First-principles data

According to DFT-r2SCAN, a Zr-on-Si substitution adjacent to interstitial O in alpha-quartz SiO2 in P3_221 (spin magnetic moments of 2 and 1 μB in charge states +2 and +1, respectively) (remark: it has rearranged away from the named sites; one vibration describes it poorly; from an extrapolated curve; such values missed their lab check) has a Huang–Rhys factor on the q = +2 potential energy surface, starting from the q = +1 structure of 62.
At the r2SCAN ΔSCF on r2SCAN+rVV10 geometries level, an N atom (in C2H7N, which has no bond to the surface; bonded to H and 2 C; accepting an H bond from O, donating an H bond to O) of reacted Hf(NMe2)4 (split into C6H19HfN3 (with H from the slab, on Hf and O) and C2H7N (with H from the slab, with no bond to the surface)) on hydroxylated (-111) surface of monoclinic HfO2 (2.3 terminal OH/nm², 2.3 bridging OH/nm², 2.3 H2O/nm²) (coverage = 0.76/nm2) (remark: not checked against measurements; other products may be lower) shows a N 1s binding energy minus that of N bonded to 2 C and one Hf in Hf(NMe2)4 gas of 1.85 eV, a N 1s BE shift due to initial-state effects, relative to N with bonds to 2 C and Hf in Hf(NMe2)4 vapor of 2.01 eV and a final-state (FS) term of the N 1s CLS vs. N coordinated by 2 C and Hf in a free TDMAH molecule of -0.16 eV.
At the HSE06 ΔSCF on r2SCAN+rVV10 geometries level, a surface Al atom (bonded to 3 O, and to C and Co of the adsorbate; 0.5 Å above the adsorbate-free surface's top heavy atom) beside intact adsorbed dicobalt hexacarbonyl tert-butylacetylene on bare, unpassivated (0001) surface of the α polymorph of Al2O3 (coverage = 0.73/nm2) (remark: its lab check passed, but had no case like this; a bond of the surface opens) shows an Al 2p3/2 BE shift from the substrate signal of 0.60 eV.
According to PBEsol on HSE06 geometries, Ge on Al's site next to Mg on Al's site in wurtzite AlN in P63mc (charge +1, spin 1/2, about Cs symmetry, nucleus: Al with 4 N at 1.87 to 1.91 Å, 1.91 Å from the atom with the most spin, mean of 2 alike) (remark: the isotropic part lacks core polarization) has a ²⁷Al isotropic hyperfine coupling constant of -15.3 MHz and a ²⁷Al anisotropic hyperfine constant b (A∥ = a + 2b) of 0.47 MHz.
At the RPBE//rev-vdW-DF2 level, *MoF6 → *MoF5 + *F on CO*-precovered Mo(321), 7.2 CO* nm⁻² (lateral cell area: 1.11 nm²) (remark: the layer rearranges into a higher form than its reference, and a lower one may exist) shows an energy of the activated complex relative to the reactant in the gas phase of -0.02 eV.
At the HSE06//r2SCAN+rVV10 level, a single V adatom on Si(111), with one Cl on each top Si atom (remark: the same calculation in r2SCAN+rVV10 missed its lab check on barriers; the adatom is metastable, as it's lower once it enters or rearranges the surface; it may sink or react before it hops; the program warned about an electronic state; may depend on the cell and k-mesh) shows an adatom migration barrier for hopping in the most favourable direction of 0.168 eV.
According to r2SCAN ΔSCF on HSE06 geometries, a Hf atom (bonded to 6 O at 1.97 to 2.19 Å; 2.7 Å from the defect's centre; 1.7 Å into the monoclinic HfO2 from the interface) at interstitial H (charge +1; 0.2 Å into the monoclinic HfO2 from the interface) in a stack of monoclinic HfO2(001) film on an amorphous SiO2 substrate (remark: atoms' shifts narrowly missed their lab check; one small model of the interface; the frozen core made Hf's shifts 21% too large in test molecules) has a Hf 4f core-level shift (CLS) referenced to the mean binding energy within the m-HfO2 in the absence of the defect of 0.45 eV.
At the binary-encounter-Bethe (BEB) theory on G0W0 levels//ωB97X-D3(BJ) level, gaseous TeF (name: tellurium monofluoride) (remark: not checked against measurements) shows a Maxwellian electron-impact ionization rate coefficient at Te = 2 eV of 3.8e-16 m³/s, a Maxwellian electron-impact ionization rate coefficient at Te = 3 eV of 2.4e-15 m³/s, a Maxwellian electron-impact ionization rate coefficient at Te = 5 eV of 1.2e-14 m³/s and a Maxwellian electron-impact ionization rate coefficient at Te = 10 eV of 5.1e-14 m³/s.
According to rev-vdW-DF2, the reaction NiCp(NO)* → Ni(cyclo[CCHCHCHCH])(NO)* + H* on Si-terminated NiSi2(111) precovered with 15.6 Si per nm² (1.15 nm² cell) (remark: this method missed its lab check on clean surfaces' barriers; the surface itself rearranges) has an intrinsic activation energy of the surface step, from the adsorbed reactant of 1.93 eV, an energy of the activated complex relative to the reactant in the gas phase of 0.53 eV and a change in transition-state energy from the clean surface, with both energies relative to the gas of 0.80 eV.
According to HSE06-D3(BJ)//r2SCAN+rVV10 with a ωB97M-V cluster correction, the etch step (*Ge)GeF3 + H(g) → *Ge• + GeHF3(g) (H• breaking the last Ge-Ge back bond; once the site has reacted with 2 F2) on Ge(110) with every top Ge atom bearing a single F (A = 1.36 nm² per surface cell) (remark: r2SCAN+rVV10 missed its lab check on barriers; a barrierless path may exist; other bonds change too; semilocal DFT tends to lower or remove radicals' barriers) has a max_(i<j) (Ej − Ei) along the reaction path, including desorption of 0.71 eV.
According to DFT-r2SCAN, an O atom (bonded to 1 In, 1 Ga and 2 Zn; to 1 In, 1 Ga and 1 Zn without the defect; 2.63 Å from the defect) at interstitial H (charge -1; as H on metal; nearest metals Zn at 1.6 Å, Zn at 1.9 Å, Ga at 2.5 Å, Zn at 2.6 Å and Ga at 3.0 Å) in amorphous InGaZnO_x (In/Ga/Zn molar ratio 1/1/2) (remark: not checked against measurements; a learned potential made the glass; usually not the lowest form at this charge; without the cell's charged background, about 0.2 eV higher per unit of positive charge; with the core hole its sign may differ) has an initial-state oxygen 1s core-electron binding energy minus its mean value in the film without defects of 0.04 eV and a change in the atom's initial-state O 1s binding energy on introducing the defect of -0.04 eV.
According to DFT-r2SCAN, In on Al's site in V2AlC in P63/mmc has an In site moment, m(In) of 0 μ_B, a defect relaxation volume of 5.8 Å^3, a d_min(In-V) of 2.76 Å and a d_min(In-Al) of 2.93 Å.
According to r2SCAN+rVV10, the band of the bend of CH bonded to two C, Ir and Pt (mixed with the C-C stretch of CH bonded to two C and Pt; C-C stretch of CH2 bonded to C and Ir; the 3rd highest in wavenumber of 5 such; one mode per cell) at the reacting site after the step Pt(MeCp)Me3 → C9H15Pt* + H* (Pt(MeCp)Me3 dissociates at a C-H bond of the ring's methyl) on clean Ir(111) (A_cell = 1.0 nm²) (remark: the product may have lower forms) has a relative weight of the specified vibration in the band of 42 %.